hydroxylated α-Al2O3(0001), with 15.3 bridging OH per nm², C atom (in C4H10AlO; bonded to 2 H, C and Al) of the adsorbed product of the step O-AlEt2* + H2O2 → O-AlEt(OEt)* + H2O (earlier: AlEt3 monomer binds at O-H and loses Et as C2H6), coverage 0.73 per nm²; r²SCAN on r²SCAN+rVV10 geometries (remark: the product may have lower forms); Bader charge of C (ground state): -0.60 e; Bader charge of C (with the core hole, counting its charge): -1.30 e; adsorbate's gain of Bader electrons with the core hole (which overstates the charge transfer): 0.10
Si(100)-(2×1), with one F on each dimer atom, C atom (in C6H15O3Si; bonded to 2 H, O and C; one of 3 alike) of reacted Si(OEt)4 (split into C6H15FO3Si (with F from the slab, with no bond to the surface) and C2H5O (on Si)), coverage 0.85 per nm²; r²SCAN on r²SCAN+rVV10 geometries (remark: other products may be lower); Bader charge of C (ground state): 0.52 e; Bader charge of C (with the core hole, counting its charge): -0.55 e; adsorbate's gain of Bader electrons with the core hole (which overstates the charge transfer): 0.09; range of the initial-state C 1s shifts over the like atoms (highest less lowest): 0.13 eV
bare rutile TiO2(110), C atom (in C2H3O2; bonded to 2 O and C) of reacted acetic acid (split into C2H3O2 (on Ti) and H (on O)), coverage 0.87 per nm²; r²SCAN on r²SCAN+rVV10 geometries (remark: other products may be lower; less sure, as electrons probably drifted into a level that the hole pulls down); Bader charge of C (with the core hole, counting its charge): 0.47 e; adsorbate's gain of Bader electrons with the core hole (which overstates the charge transfer): 0.33
pristine bixbyite-type In2O3(111), C atom (bonded to 3 F and C; one of 2 alike) of intact adsorbed hexafluoroacetylacetone (enol), coverage 0.56 per nm²; r²SCAN on r²SCAN+rVV10 geometries; Bader charge of C (ground state): 1.89 e; Bader charge of C (with the core hole, counting its charge): 0.91 e; adsorbate's gain of Bader electrons with the core hole (which overstates the charge transfer): 0.21; range of the initial-state C 1s shifts over the like atoms (highest less lowest): 0.30 eV
β-Si3N4(0001) with 6.0 NH2 and 6.0 NH per nm², C atom (in a molecule with no bond to the surface; bonded to 3 H and C; one of 3 alike) of intact adsorbed dicobalt hexacarbonyl tert-butylacetylene, coverage 0.67 per nm²; r²SCAN on r²SCAN+rVV10 geometries; Bader charge of C (ground state): 0.02 e; Bader charge of C (with the core hole, counting its charge): -1.08 e; adsorbate's gain of Bader electrons with the core hole (which overstates the charge transfer): 0.05; range of the initial-state C 1s shifts over the like atoms (highest less lowest): 0.17 eV
TiN(111), with a full layer of NH in the places of the next N, C atom (in C4H12NSi; bonded to 3 H and C; one of 2 alike) of the adsorbed product of the step N-H* + SiH2(NEt2)2 → N-SiH2(NEt2)* + HNEt2, coverage 1.08 per nm²; r²SCAN on r²SCAN+rVV10 geometries (remark: an idealized termination; the product may have lower forms); Bader charge of C (ground state): 0.04 e; range of the initial-state C 1s shifts over the like atoms (highest less lowest): 0.10 eV
hydroxylated monoclinic HfO2(-111), with 2.3 terminal OH and 2.3 bridging OH per nm², C atom (in C12H30N4W; bonded to N and 3 C; C-N 1.44 Å, C-C 1.53 to 1.54 Å) of reacted W(NtBu)2(NMe2)2 (turned into C12H31N4OW (with OH from the slab, on Hf and O)), coverage 0.57 per nm²; r²SCAN on r²SCAN+rVV10 geometries (remark: other products may be lower); Bader charge of C (ground state): 0.45 e; Bader charge of C (with the core hole, counting its charge): -0.67 e; adsorbate's gain of Bader electrons with the core hole (which overstates the charge transfer): 0.19
amorphous SiO2 with 4.1 Si-CH3 per nm², C atom (in C12H28HfO4; bonded to H, O and 2 C; one of 4 alike) of reacted Hf(OiPr)4 (split into C9H21HfO3 (on O) and C3H7O (on Si)), coverage 0.34 per nm²; r²SCAN on r²SCAN+rVV10 geometries (remark: one small patch, and a learned potential made the glass; other products may be lower); Bader charge of C (ground state): 0.55 e; Bader charge of C (with the core hole, counting its charge): -0.53 e; adsorbate's gain of Bader electrons with the core hole (which overstates the charge transfer): 0.07; range of the initial-state C 1s shifts over the like atoms (highest less lowest): 0.57 eV
bare Ta(110) surface, C atom (bonded to 2 H, C and S) of intact adsorbed EtSH, coverage 0.81 per nm²; r²SCAN on r²SCAN+rVV10 geometries (remark: at best metastable, as a reacted form is lower); Bader charge of C (ground state): -0.12 e; Bader charge of C (with the core hole, counting its charge): -1.07 e; adsorbate's gain of Bader electrons with the core hole (which overstates the charge transfer): 0.70
4H-SiC, C–F complex (C_Si–F_C), 4H polytype, charge -1, on the C site with 4 Si at 1.88 to 1.90 Å and the Si site with 4 C at 1.89 to 1.90 Å; r2SCAN meta-GGA; Bader charge of C (one atom 4.8 Å from the defect's centre): -2.73 e
h-BN, C–Si complex (C_N–Si_B), at the measured lattice, charge 0, atom: C with 2 B at 1.47 Å and 1 Si at 1.64 Å, part of the defect; r2SCAN meta-GGA; Bader charge of C (ground state): -2.57 e
bare Mo(110) surface, C atom (bonded to O and 2 C, and to Mo of the surface; C-O 1.42 Å, C-C 1.47 to 1.51 Å, C-surface Mo 2.36 Å; one of 2 alike) of intact adsorbed Ru(acac)3, coverage 0.65 per nm²; r²SCAN on r²SCAN+rVV10 geometries (remark: partly dissociated, with a bond stretched by over 18%; at best metastable, as a reacted form is lower); Bader charge of C (ground state): 0.27 e; Bader charge of C (with the core hole, counting its charge): -0.63 e; adsorbate's gain of Bader electrons with the core hole (which overstates the charge transfer): 0.88
hydroxyl-terminated hexagonal La2O3(0001) with a surface OH density of 10.0 nm⁻², C atom (in CH3Al; bonded to 3 H and Al) of the adsorbed product of the step O-H* + O-AlMe2* → (O)2AlMe* + CH4 (earlier: AlMe3 monomer binds at O-H and loses Me as CH4), coverage 0.83 per nm²; r²SCAN on r²SCAN+rVV10 geometries (remark: one of several forms of this termination; the surface is metastable, as it has a lower form; the product may have lower forms; a little less sure, as it converged slowly); Bader charge of C (with the core hole, counting its charge): -1.33 e; adsorbate's gain of Bader electrons with the core hole (which overstates the charge transfer): 0.12
bare Al(111) surface, C atom (in C6MoO5; bonded to O and Mo; one of 5 alike) of reacted Mo(CO)6 (split into C6MoO5 (on Al) and O (on Al)), coverage 0.91 per nm²; r²SCAN on r²SCAN+rVV10 geometries (remark: other products may be lower); Bader charge of C (ground state): 0.86 e; Bader charge of C (with the core hole, counting its charge): 0.22 e; adsorbate's gain of Bader electrons with the core hole (which overstates the charge transfer): 0.79; range of the initial-state C 1s shifts over the like atoms (highest less lowest): 0.48 eV
single C atom inserted into amorphous Ta50C25N25, in one cell, at the most stable site, with nearby atoms Ta 2.21, Ta 2.22, Ta 2.30, Ta 2.30, Ta 2.31, Ta 2.35 Å away; r2SCAN meta-GGA (remark: a learned potential made the glass); Bader charge of C: -1.82 e; rough partial volume of C: 0.3 Å³; largest displacement of a host atom (one of C): 0.37 Å
clean InAs(110), C atom (in C2H5Zn; bonded to 2 H, C and Zn) of the adsorbed product of the step ZnEt2 → ZnEt* + Et*, coverage 0.64 per nm²; r²SCAN on r²SCAN+rVV10 geometries (remark: the product may have lower forms); Bader charge of C (ground state): -0.25 e; Bader charge of C (with the core hole, counting its charge): -1.15 e; adsorbate's gain of Bader electrons with the core hole (which overstates the charge transfer): 0.35